Simulation summary

HSE06 gives Ra2ZrSnO6 in Fm-3m, no. 225 a calculated maximum bandgap in the neighbourhood of the Fermi energy of 5.567 eV and a calculated energy gap between occupied and unoccupied states of 5.567 eV.
r²SCAN+SOC gives a bismuth substitutional on germanium (Bi(Ge)) (site 3 of 3) in Si4CGe3 in C2, no. 5 (1 in 24) a calculated maximum bandgap in the neighbourhood of the Fermi energy of 0.454 eV and a calculated energy gap between occupied and unoccupied states of 0.000 eV.